[r²SCAN+U] Cr2SnTeO8 (Cmmm): volume per atom = 11 Å³ per atom